Simulation summary

At the ωB97X-D3(BJ) level, the TaF₅ + SiCl₃ → TaF₄ + SiCl₃F TS (abstraction, gas phase) (doublet PES) shows a Ta-F distance (breaking bond) of 2.00 Å, a Ta-F Mayer bond order (breaking bond) of 0.66, a Si-F distance (forming bond) of 2.22 Å and a Si-F Mayer bond order (forming bond) of 0.28. At the ωB97X-D3(BJ) level, the gas-phase insertion pathway from TaF₅ + SiF₂ to Ta(SiF₃)F₄ shows a Ta-F distance (reacting bond in the first reactant) of 1.85 Å, a Ta-F Mayer bond order (reacting bond in the first reactant) of 1.07 and a Hirshfeld charge on the Ta in the first reactant of 1.04 e. At the ωB97X-D3(BJ) level, gaseous TaF (name: tantalum monofluoride) shows a Ta-F distance of 1.824 Å. According to ωB97X-D3(BJ), the product complex (PC) for the ligand exchange TaF₅(g) + AlI₃(g) → TaF₄I(g) + AlFI₂(g) (in the singlet electronic state) has a Ta-F distance (bond that the reaction breaks) of 2.14 Å, a Ta-F Mayer bond order (bond that the reaction breaks) of 0.41, a Al-I distance (bond that the reaction breaks) of 5.15 Å, a Al-I Mayer bond order (bond that the reaction breaks) of 0.00, a Ta-I distance (bond that the reaction forms) of 2.59 Å and a Ta-I Mayer bond order (bond that the reaction forms) of 1.31. At the ωB97X-D3(BJ) level, the metathesis reaction TaF₅ + AlH(CH₃)₂ → TaHF₄ + Al(CH₃)₂F in the gas phase shows a Ta-F distance (reacting bond in the first reactant) of 1.85 Å, a Ta-F Mayer bond order (reacting bond in the first reactant) of 1.07, a Hirshfeld charge on the Ta in the first reactant of 1.04 e, a Al-H distance (reacting bond in the second reactant) of 1.59 Å, a Al-H Mayer bond order (reacting bond in the second reactant) of 0.94 and a Hirshfeld charge on the Al in the second reactant of 0.55 e. At the ωB97X-D3(BJ) level, gaseous TaF(OH)⁺ (triplet, cation of: fluoro(hydroxo)tantalum) shows a Ta-F distance of 1.827 Å, a Ta-O distance of 1.810 Å and a F-Ta-O angle of 130 degrees. According to ωB97X-D3(BJ), the product complex of the gas-phase ligand exchange TaF5 + AlCl3 → TaClF4 + AlCl2F (singlet) has a Ta-F distance (bond that the reaction breaks) of 2.12 Å, a Ta-F Mayer bond order (bond that the reaction breaks) of 0.41, a Al-Cl distance (bond that the reaction breaks) of 4.83 Å, a Al-Cl Mayer bond order (bond that the reaction breaks) of 0.00, a Ta-Cl distance (bond that the reaction forms) of 2.25 Å and a Ta-Cl Mayer bond order (bond that the reaction forms) of 1.27. At the ωB97X-D3(BJ) level, the transition state of the gas-phase ligand exchange TaF5 + Al(CH3)3 → Ta(CH3)F4 + Al(CH3)2F (singlet path, step 2 of 2) shows a Ta-F distance (bond that the reaction breaks) of 2.20 Å, a Ta-F Mayer bond order (bond that the reaction breaks) of 0.33, a Al-C distance (bond that the reaction breaks) of 2.89 Å, a Al-C Mayer bond order (bond that the reaction breaks) of 0.09, a Ta-C distance (bond that the reaction forms) of 2.20 Å and a Ta-C Mayer bond order (bond that the reaction forms) of 1.00. At the ωB97X-D3(BJ) level, the TaF₅···SiCl₂ reactant complex on the gas-phase insertion pathway to Ta(SiCl₂F)F₄ (in the singlet electronic state) shows a Ta-F distance (bond that the reaction breaks) of 2.12 Å, a Ta-F Mayer bond order (bond that the reaction breaks) of 0.40, a Ta-Si distance (bond that the reaction forms) of 3.34 Å, a Ta-Si Mayer bond order (bond that the reaction forms) of 0.02, a Si-F distance (bond that the reaction forms) of 1.81 Å and a Si-F Mayer bond order (bond that the reaction forms) of 0.62. According to ωB97X-D3(BJ), the transition state for the protolysis reaction TaF₅ + (CH₃)₂NNH₂ → Ta(CH₃N(CH₃)NH)F₄ + HF in the gas phase (singlet-state reaction) has a Ta-F distance (breaking bond) of 2.23 Å, a Ta-F Mayer bond order (breaking bond) of 0.41, a H-N distance (breaking bond) of 1.33 Å, a H-N Mayer bond order (breaking bond) of 0.35, a Ta-N distance (forming bond) of 2.15 Å and a Ta-N Mayer bond order (forming bond) of 1.14. At the ωB97X-D3(BJ) level, gaseous TaFCl3⁻ (singlet, anion of: trichlorofluorotantalum) shows a Ta-F distance of 1.895 Å, a Ta-Cl distance (center to ligand) of 2.363 Å, a smallest Cl-Ta-Cl angle of 91 degrees, a largest Cl-Ta-Cl angle of 178 degrees, a smallest Cl-Ta-F angle of 89 degrees and a largest Cl-Ta-F angle of 179 degrees. According to ωB97X-D3(BJ), gaseous TaF2(NH2)⁺ (doublet, cation of: amidodifluorotantalum) has a Ta-F distance (center to ligand) of 1.823 Å, a Ta-N distance of 1.900 Å, a F-Ta-F angle of 128 degrees and a F-Ta-N angle of 116 degrees. At the ωB97X-D3(BJ) level, the product complex of the gas-phase ligand exchange TaF5 + SiH2Cl2 → TaClF4 + SiH2ClF (singlet) shows a Ta-F distance (bond that the reaction breaks) of 2.29 Å, a Ta-F Mayer bond order (bond that the reaction breaks) of 0.22, a Si-Cl distance (bond that the reaction breaks) of 3.21 Å, a Si-Cl Mayer bond order (bond that the reaction breaks) of 0.06, a Ta-Cl distance (bond that the reaction forms) of 2.35 Å and a Ta-Cl Mayer bond order (bond that the reaction forms) of 1.01. According to ωB97X-D3(BJ), gaseous TaF3(NH2) (name: amidotrifluorotantalum) has a Ta-F distance (center to ligand) of 1.889 Å, a Ta-N distance of 1.961 Å, a smallest F-Ta-F angle of 99 degrees, a largest F-Ta-F angle of 134 degrees, a smallest F-Ta-N angle of 101 degrees and a largest F-Ta-N angle of 128 degrees. According to ωB97X-D3(BJ), the homogeneous gas-phase protolytic reaction between TaF₅ and N₂H₄ producing Ta(NH₂NH)F₄ and HF has a Ta-F distance (reacting bond in the first reactant) of 1.85 Å, a Ta-F Mayer bond order (reacting bond in the first reactant) of 1.07, a Hirshfeld charge on the Ta in the first reactant of 1.04 e, a H-N distance (reacting bond in the second reactant) of 1.02 Å and a H-N Mayer bond order (reacting bond in the second reactant) of 0.99. At the ωB97X-D3(BJ) level, the product complex (PC) for the ligand exchange TaF₅(g) + Si₂H₆(g) → TaHF₄(g) + SiH₃SiH₂F(g) (in the singlet electronic state) shows a Ta-F distance (bond that the reaction breaks) of 2.29 Å, a Ta-F Mayer bond order (bond that the reaction breaks) of 0.23, a Si-H distance (bond that the reaction breaks) of 2.57 Å, a Si-H Mayer bond order (bond that the reaction breaks) of 0.03, a Ta-H distance (bond that the reaction forms) of 1.78 Å and a Ta-H Mayer bond order (bond that the reaction forms) of 0.92. According to ωB97X-D3(BJ), the gas-phase insertion pathway from TaF₅ + SiCl₂ to Ta(SiCl₂F)F₄ has a Ta-F distance (broken bond, in the product) of 3.58 Å, a Ta-F Mayer bond order (broken bond, in the product) of 0.00, a Ta-Si distance (new bond in the product) of 2.61 Å, a Ta-Si Mayer bond order (new bond in the product) of 0.91, a Si-F distance (new bond in the product) of 1.59 Å and a Si-F Mayer bond order (new bond in the product) of 1.18. According to ωB97X-D3(BJ), the metathesis reaction TaF₅ + SiH₂I₂ → TaF₄I + SiH₂FI in the gas phase has a Ta-F distance (reacting bond in the first reactant) of 1.85 Å, a Ta-F Mayer bond order (reacting bond in the first reactant) of 1.07, a Hirshfeld charge on the Ta in the first reactant of 1.04 e, a Si-I distance (reacting bond in the second reactant) of 2.41 Å, a Si-I Mayer bond order (reacting bond in the second reactant) of 1.18 and a Hirshfeld charge on the Si in the second reactant of 0.24 e. According to ωB97X-D3(BJ), the prereaction complex for the ligand exchange TaF₅(g) + Zn(C₂H₅)₂(g) → Ta(C₂H₅)F₄(g) + Zn(C₂H₅)F(g) (in the singlet electronic state) has a Ta-F distance (bond that the reaction breaks) of 1.89 Å, a Ta-F Mayer bond order (bond that the reaction breaks) of 0.97, a Zn-C distance (bond that the reaction breaks) of 1.97 Å, a Zn-C Mayer bond order (bond that the reaction breaks) of 0.93, a Ta-C distance (bond that the reaction forms) of 3.70 Å and a Ta-C Mayer bond order (bond that the reaction forms) of 0.00. According to ωB97X-D3(BJ), gaseous TaF2(OH)⁺ (doublet, cation of: difluoro(hydroxo)tantalum) has a Ta-F distance (center to ligand) of 1.822 Å, a Ta-O distance of 1.804 Å, a F-Ta-F angle of 122 degrees and a F-Ta-O angle of 119 degrees. According to ωB97X-D3(BJ), the pre-reactive complex in the gas-phase reaction of TaF₅ with HN(CH₃)₂ forming Ta(N(CH₃)₂)F₄ and HF (in the singlet electronic state) has a Ta-F distance (bond that the reaction breaks) of 1.90 Å, a Ta-F Mayer bond order (bond that the reaction breaks) of 0.97, a H-N distance (bond that the reaction breaks) of 1.02 Å, a H-N Mayer bond order (bond that the reaction breaks) of 0.95, a Ta-N distance (bond that the reaction forms) of 2.31 Å and a Ta-N Mayer bond order (bond that the reaction forms) of 0.45. According to ωB97X-D3(BJ), the vapor-phase conversion of TaF₅ to Ta(N(CH₃)₂)F₄ by protonolysis with HN(CH₃)₂ (byproduct HF) has a Ta-F distance (reacting bond in the first reactant) of 1.85 Å, a Ta-F Mayer bond order (reacting bond in the first reactant) of 1.07, a Hirshfeld charge on the Ta in the first reactant of 1.04 e, a H-N distance (reacting bond in the second reactant) of 1.01 Å and a H-N Mayer bond order (reacting bond in the second reactant) of 0.98. According to ωB97X-D3(BJ), the TaF₅···SiF₂ reactant complex on the gas-phase insertion pathway to Ta(SiF₃)F₄ (in the singlet electronic state) has a Ta-F distance (bond that the reaction breaks) of 2.09 Å, a Ta-F Mayer bond order (bond that the reaction breaks) of 0.47, a Ta-Si distance (bond that the reaction forms) of 3.17 Å, a Ta-Si Mayer bond order (bond that the reaction forms) of 0.05, a Si-F distance (bond that the reaction forms) of 1.88 Å and a Si-F Mayer bond order (bond that the reaction forms) of 0.53. According to ωB97X-D3(BJ), the product complex (PC) for the ligand exchange TaF₅(g) + Al(CH₃)₂Cl(g) → TaClF₄(g) + Al(CH₃)₂F(g) (in the singlet electronic state) has a Ta-F distance (bond that the reaction breaks) of 2.08 Å, a Ta-F Mayer bond order (bond that the reaction breaks) of 0.48, a Al-Cl distance (bond that the reaction breaks) of 4.88 Å, a Al-Cl Mayer bond order (bond that the reaction breaks) of 0.00, a Ta-Cl distance (bond that the reaction forms) of 2.27 Å and a Ta-Cl Mayer bond order (bond that the reaction forms) of 1.22.